r2SCAN ΔSCF gives an In atom (neighbours O at 2.05, 2.08, 2.14, 2.14 and 2.21 Å; nearest metal Ga at 2.93 Å) in amorphous InGaZnO$_{4}$ (defect-free, quenched sample 4) (remark: not checked against measurements; a learned potential made the glass) an In 3d XPS binding energy shift vs. the mean over In atoms in the defect-free film of -0.37 eV.